{"compound": "zinc blende ZnO with Zr on 4.17% of the cation sites and compensating vacancies on 4.17% of the cation sites", "system": "stress-free, one quasi-random Zn44Zr2O48 cell", "method": "GGA-PBEsol", "remark": "the same calculation in HSE06 missed its lab check", "calculated band gap (counting any defect levels) [eV]": 0.53}
{"compound": "PdSi", "space_group": "Pnma", "system": "free-standing 0.97 nm diameter [100] nanowire, 28 atoms per repeat, as Pd14Si14", "method": "RPBE on rescaled r2SCAN geometries", "remark": "this method missed its lab check on elements' work functions; partly reconstructed from the ideal cut", "Φ [eV]": 4.55}
{"compound": "Ru(C6H6)(chd)/H2 thermal ALD process for Ru on Ru(10-11)", "system": "doses: 10 Pa for 2 s then 100 Pa for 10 s, with 5 s purges, chd: 1,3-cyclohexadiene", "method": "a mean-field microkinetic model on rev-vdW-DF2 (worse than guessing on published processes)", "remark": "this model missed its lab check; the model has no sink for the precursor's carbon, so any that stays limits growth; no growth of Ru, with solid C favoured; that may be false, as this functional puts deposition too far uphill; not yet steady", "net growth per cycle (GPC) of Ru at 100 °C [atoms/nm²]": 0.085}
{"compound": "Ni2Al3", "space_group": "P-3m1", "system": "Ar trapped at a vacancy of Ni, Ar next to 6 Al and 1 Ni, host Al displaced off the lattice sites, including the vacancy's formation, Ar taken from Ar gas, removed Ni referred to the pure element", "method": "PBEsol on rescaled r2SCAN geometries", "remark": "not checked against measurements", "E_sol (no ZPE) [eV]": 7.01, "ΔE_sol (with r2SCAN ZPE correction) [eV]": 7.03}
{"compound": "reaction Sc(MeCp)3* → Sc(cyclo[C(CH2)CHCHCHCH])(MeCp)2* + H* on Al/Sc-terminated Al3Sc(111) precovered with 3.4 C2H5 per nm²", "system": "in-plane cell area 2.03 nm²", "method": "harmonic transition-state theory on rev-vdW-DF2", "remark": "this method missed its lab check on clean surfaces' barriers; the surface itself rearranges; the layer rearranges into a higher form than its reference, and a lower one may exist; may be too fast, as any rise to the separated fragments isn't counted", "lg(k_fwd/s⁻¹) at 200 °C": 2.9, "lg(k_fwd/s⁻¹) at 300 °C": 4.5, "lg(k_fwd/s⁻¹) at 400 °C": 5.7}
{"compound": "beta-trisilicon tetranitride", "space_group": "No. 176", "system": "Ge–H complex (Ge(Si)–H(i)), total magnetic moment 1 μB for q = 0 and 0 μB for q = -1", "method": "HSE06 + one-dimensional multiphonon theory", "remark": "it has rearranged away from the named sites; one charge is never the lowest (negative U); other routes probably dominate; such values missed their lab check badly, and real capture can be far faster", "hole-capture cross section of the -1 charge state at 300 K, direct multiphonon process [cm²]": 6.8e-18, "hole-capture cross section of the -1 charge state at 150 K, direct multiphonon process [cm²]": 4.8e-18, "hole-capture cross section of the -1 charge state at 450 K, direct multiphonon process [cm²]": 1.4e-17, "nonradiative hole capture coefficient at 300 K, direct multiphonon emission, for a centre initially in charge state -1 [cm³/s]": 7.8e-11, "E_a(σ_p) near 300 K, q = -1 before capture [eV]": 0.03}
{"compound": "bare Ta(110)", "system": "ordered monolayer of the alcohol C12H26O (R-OH → RO* + ½ H2, R = dodecyl), 3.72 molecules per nm², 2 per cell", "method": "r2SCAN+rVV10 on rev-vdW-DF2 geometries", "remark": "this kind of calculation missed its lab check; such changes were mostly too negative", "work function shift relative to the uncoated surface [eV]": -2.26}
{"compound": "surface reaction NO(ads) → N(ads) + O(ads) on Ir(100)", "method": "r2SCAN+rVV10//rev-vdW-DF2", "remark": "the same calculation in rev-vdW-DF2 missed its lab check", "E_a from the adsorbed reactant [eV]": 0.23}
{"compound": "CoSi2", "space_group": "Fm-3m", "system": "cleavage through a sheet of Mo on Co sites in the (111) plane, fluorite-type structure, 2.05 Mo per nm² or 1 per 4 primitive cells of the plane, neutral cell, cut between atomic planes 1.53 Å apart, with Si outermost on both sides", "method": "r2SCAN+rVV10 on r2SCAN geometries", "remark": "not checked against measurements", "rigid ΔW_sep per Mo atom (doped minus pure crystal) [eV]": -0.38, "rigid-block cohesive strength estimated at the separation of maximum traction in r2SCAN [GPa]": 30.0, "relative change in cohesive strength vs. the pure crystal (estimated at the r2SCAN peak-stress separation) [%]": -5.7}
{"compound": "bare MgO (100) substrate", "system": "Cl atom (in Cl3Si; bonded to Si, and to Mg of the surface; Cl-Si 2.07 Å, Cl-surface Mg 2.68 Å) of the adsorbed product of the step Si2Cl6 → SiCl3* + SiCl3* (SiCl3 = trichlorosilyl), adsorbed at an areal density of 0.71/nm²", "method": "r2SCAN ΔSCF on r2SCAN+rVV10 geometries", "remark": "not checked against measurements; the product may have lower forms", "Cl 2p3/2 binding energy shift relative to Cl bonded to Si in gas-phase Si2Cl6 [eV]": -1.49, "initial-state term of ΔE_B(Cl 2p3/2) relative to Cl attached to Si in Si2Cl6 gas [eV]": -0.69, "final-state relaxation contribution to the Cl 2p3/2 chemical shift from chlorine bonded to silicon in the free Si2Cl6 molecule [eV]": -0.80}
{"compound": "antipolar o-Hf0.5Zr0.5O2 (100) film (Pbca, freestanding, 6 cation layers thick)", "system": "indices in the a, b, c = 10.0, 5.2, 5.1 Å setting, Hf/Zr alternating plane by plane, after adsorption of 1 NH3 per side per 27 Å² cell", "method": "HSE06 on r2SCAN+rVV10 geometries", "remark": "not checked against measurements; sensitive to the arrangement of H; the k-mesh can miss a band edge", "electron affinity measured from the bulk E_C to the mean of the two surface vacuum levels [eV]": 0.89}
{"compound": "the gas-phase ligand exchange TiCpCl3 + AlCl3 → TiCl4 + AlCpCl2", "method": "transition-state theory with Eckart tunneling on ωB97M-V//ωB97X-D3(BJ)", "remark": "not checked against measurements", "decadic logarithm of the fraction of reactive collisions in the infinite-pressure limit at 100 °C": -19.8, "decadic logarithm of the fraction of reactive collisions in the infinite-pressure limit at 200 °C": -17.0, "decadic logarithm of the fraction of reactive collisions in the infinite-pressure limit at 300 °C": -15.2, "decadic logarithm of the fraction of reactive collisions in the infinite-pressure limit at 400 °C": -13.9}
{"compound": "the reaction ZrCl4* + SiI3* → ZrCl3* + SiClI3* on Si-terminated ZrSi2(021) (axes c < a < b)", "method": "r2SCAN+rVV10//rev-vdW-DF2", "remark": "the same calculation in rev-vdW-DF2 missed its lab check; close to its periodic image, so may depend on the cell's size; only an estimate, as no saddle converged; further bonds break past the saddle", "activation energy E_a (reference: reactants adsorbed separately) [eV]": 1.22}
{"compound": "hydroxyl-covered (0001) face of alpha-Al2O3 bearing 15.3 bridged OH groups per square nanometre", "system": "N atom (in a molecule with no bond to the surface; bonded to 2 C and Hf; accepting an H bond from O; one of 4 alike) of intact adsorbed Hf(NEtMe)4, adsorbed at an areal density of 0.73/nm²", "method": "r2SCAN ΔSCF on r2SCAN+rVV10 geometries", "remark": "its lab check passed, but had no case like this", "N 1s BE (vs. E_vac of the adsorbate-free surface, one-point calibration to experiment) [eV]": 402.23}
{"compound": "amorphous multicomponent oxide with In, Ga and Zn cations in a mole ratio of 3:1:1", "system": "In atom (bonded to 4 O; 3.36 Å from the defect) at an O vacancy holding one H (charge +1; as H on metal; the missing O was bonded to 2 In and 2 Zn; nearest metals Zn at 1.7 Å, Zn at 1.8 Å, In at 2.5 Å, In at 2.7 Å and Zn at 3.6 Å)", "method": "HSE06 on r2SCAN geometries", "remark": "such values missed their lab check, which had only other elements; a learned potential made the glass", "¹¹⁵In nuclear quadrupole coupling constant (C_Q) [MHz]": -144}
{"compound": "Al2O3 on As-terminated In0.5Ga0.5As(001)", "system": "added F atom (bonded to 1 Al at 1.74 Å; 0.1 Å into the amorphous Al2O3 from the interface) at an As dangling bond (backed by one Al, one Ga and one In) with added F (charge -1; spin moment 1 μB; 0.3 Å into the In0.5Ga0.5As from the interface) in a stack", "method": "PBEsol ΔSCF on HSE06 geometries", "remark": "atoms' shifts narrowly missed their lab check; one small model of the interface; the alloy is an ordered stand-in; the mean of any spin-split line; the passivant doesn't stay bonded at the defect; the defect has rebonded away from its first site", "fluorine 1s core-electron binding energy (ref. In0.5Ga0.5As VBM, single-line experimental calibration) [eV]": 684.14}
{"compound": "amorphous multicomponent oxide with In, Ga and Zn cations in a mole ratio of 2:1:3", "system": "O atom (bonded to 2 In and 2 Zn at 2.01 to 2.24 Å), pristine, quenched model 3", "method": "LAK on r2SCAN geometries", "remark": "such values missed their lab check; a learned potential made the glass", "oxygen-17 quadrupolar coupling C_Q [MHz]": 2.98}
{"compound": "reaction Ni(CH2CHCH2)Cp(g) + 3/2 CH3OH(g) → Ni(s) + 8/3 CH3CHCH2(g) + 3/2 CO(g)", "method": "CCSD(T) with measured sublimation enthalpies", "ΔH_rxn(298 K) [eV]": -0.16}
{"compound": "SiClCH3* → CH3* + SiCl* on the Ni/Si-terminated NiSi(010) surface (b < a < c)", "method": "harmonic transition-state theory on rev-vdW-DF2", "remark": "this method missed its lab check on barriers", "lg(k_fwd/s⁻¹) at 200 °C": 5.0, "lg(k_fwd/s⁻¹) at 300 °C": 6.3, "lg(k_fwd/s⁻¹) at 400 °C": 7.3, "log10 k_b (s⁻¹ per site, unit coverages) at 300 °C": 3.9}
{"compound": "uncoated TiN(100) substrate", "system": "ordered monolayer of the phosphonic acid C18H39O3P (R-PO(OH)2 → RPO3H* + ½ H2, R = octadecyl), molecular coverage 3.2 nm⁻², 2 per periodic cell", "method": "rev-vdW-DF2", "number of gauche defects in the tails [per cell]": 0, "mean number of surface anchoring bonds [per molecule]": 2, "average O(molecule)–Ti(surface) bond distance [angstrom]": 2.09}
{"compound": "Si (elemental silicon)", "system": "Bi–N complex (Bi(Si)–N(i)), charge +1, spin 1/2, about Cs symmetry, nucleus: Si with 4 Si at 2.36 Å, 9.56 Å from the atom with the most spin", "method": "HSE", "remark": "sensitive to the k-mesh; the isotropic part lacks core polarization", "²⁹Si isotropic hyperfine coupling constant [MHz]": -17.9, "axial component b of the ²⁹Si hyperfine tensor (A∥ = a + 2b) [MHz]": -2.05}
{"compound": "the aqueous equilibrium [Au(C2H5NO2)(OH)(H2O)2]²⁺ ⇌ [Au(C2H4NO2)(OH)(H2O)]⁺ + H2O + H⁺", "system": "ligand, in any protonation state: glycinate", "method": "PBE0-D3(BJ)/SMD//B3LYP-D4 with 12 explicit outer waters", "remark": "the same calculation in ωB97M-V/SMD missed its lab check; the method's mean absolute error on like measurements is 2.2 log units; a structure keeps a stray imaginary mode", "pKa value at 25 °C": -5.4}
{"compound": "InP (indium monophosphide)", "system": "Sn–vacancy complex (Sn(In)–Va(P)), charge +1, spin 1/2, about Cs symmetry, nucleus: In with 3 P at 2.55 to 2.58 Å, with the most spin, mean of 2 alike", "method": "HSE", "remark": "this charge is never the stable one", "Voronoi spin population of the atom [electrons]": 0.183, "s contribution to the site's PAW-sphere spin magnetisation [electrons]": 0.035, "p contribution to the site's PAW-sphere spin magnetisation [electrons]": 0.086, "integrated d spin density inside the atomic PAW sphere [electrons]": 0.004}
{"compound": "C", "space_group": "Fd-3m", "system": "interstitial C, charge -2, Cs symmetry, local vibrational mode: the 2nd highest of 3 found about its light atoms", "method": "r²SCAN", "remark": "the structure may be metastable in r2SCAN", "proportion of the vibrational mode's kinetic energy localised on one carbon atom 1.33 Å from the defect's carbon": 0.54, "fractional contribution of the defect's carbon atom to the kinetic energy of the mode": 0.15, "fractional contribution of a nearby carbon atom to the kinetic energy of the mode (greater of 2 such contributions)": 0.15, "squared amplitude of the normalized mass-weighted eigenvector on a nearby C atom (smaller value of 2 such atoms)": 0.13}
{"compound": "wurtzite GaN", "space_group": "P63mc", "system": "F on N's site next to Zn on Ga's site, charge -1", "method": "r²SCAN", "remark": "such values missed their lab check", "N 1s XPS binding energy shift from the pristine host (initial-state approximation, one atom 3.7 Å away from the defect center) [eV]": -0.65, "N 1s XPS binding energy shift from the pristine host (initial-state approximation, one atom 4.1 Å away from the defect center) [eV]": -0.58}
{"compound": "reaction 5 MoCl5(g) + 3 SiCl4(g) + 37/2 H2(g) → Mo5Si3(s) + 37 HCl(g)", "method": "optB88-vdW//rev-vdW-DF2", "remark": "this method missed its lab check, putting depositions too far uphill", "ΔE_elec of reaction [eV]": 11.90, "reaction Gibbs energy at 200 °C with all gaseous species at partial pressures of 1 bar [eV]": 4.50, "reaction Gibbs energy at 300 °C with all gaseous species at partial pressures of 1 bar [eV]": 2.95, "reaction Gibbs energy at 400 °C with all gaseous species at partial pressures of 1 bar [eV]": 1.42}
{"compound": "4H-SiC(0001), with one H on each top Si atom", "system": "etch step (*C)3Si• + CF4(g) → (*C)3SiF + CF3(g) (the dangling bond taking F from CF4), 0.98 nm² cell", "method": "rev-vdW-DF2//r2SCAN+rVV10", "remark": "not checked against measurements; on the hexagonally stacked one of this polytype's two terraces", "ΔE_ads prior to reaction (< 0 when bound) [eV]": -0.13, "overall reaction energy (isolated reactants to isolated products) [eV]": -0.99, "ΔE_rxn from isolated reactants to adsorbed products (before desorption) [eV]": -1.15, "E_des of the gaseous product [eV]": 0.16}
{"compound": "monolayer ZrSe2 on a polar monolayer of α-In2Se3-type In2S3", "system": "1×1 on 1×1 cells, the polar layer strained to fit, the polar layer's dipole towards ZrSe2, which lies on its fourfold side", "method": "optB86b-vdW", "remark": "not checked against measurements", "electrostatic potential step ΔV (upper minus lower vacuum) [V]": 1.462}
{"compound": "interstitial Mg in amorphous Ru72B28", "system": "starting positions at the largest voids, after relaxation, mean over sites", "method": "r²SCAN", "remark": "this method missed its lab check; a learned potential made the glass; other atoms move most in some hops; single hops understate the barrier to diffusion", "migration barrier of the lowest-energy single hop, relative to its starting site [eV]": 2.04}
{"compound": "NbAl3 (niobium trialuminide)", "space_group": "No. 139", "system": "D0₂₂, equal biaxial tensile strain within the (100) plane, zero stress along the plane normal", "method": "r²SCAN", "average in-plane true stress at 0.8% biaxial strain [GPa]": 2.23, "average in-plane true stress at 2% biaxial strain [GPa]": 5.27, "average in-plane true stress at 4% biaxial strain [GPa]": 9.61, "average in-plane true stress at 6% biaxial strain [GPa]": 13.1, "average in-plane true stress at 8% biaxial strain [GPa]": 15.7}
{"compound": "Ge (germanium)", "system": "substitutional Fe impurity, at the measured lattice, charge -2, spin 2, about D2d symmetry, nucleus: Ge with 4 Ge at 2.45 Å, 7.99 Å from the atom with the most spin, mean of 8 alike", "method": "PBEsol on HSE06 geometries", "remark": "another electronic state than HSE06's; the isotropic part lacks core polarization", "isotropic ⁷³Ge hyperfine constant [MHz]": -1.44, "b(⁷³Ge) (hyperfine tensor with A∥ = a + 2b) [MHz]": -0.08}
{"compound": "short-circuited Ir(111)/Hf0.5Zr0.5O2(111)/Ir(111) capacitor with the film in the ferroelectric Pca2_1 phase", "system": "6 cation planes thick, ordered alloy, fcc Ir strained to fit the film, abrupt single-domain model, polarization counted from cubic fluorite, polarized from bottom to top, with one O vacancy just above cation plane 1 from the bottom (by its place in the cubic fluorite), on a site that is threefold in the bulk, one per 45 Å², neutral cell", "method": "LDA on r2SCAN+rVV10 geometries", "remark": "not checked against measurements; includes a local reversal of the film's polarization", "uncorrected E_form per vacancy with μ set by O2 at 0 K [eV]": 4.51}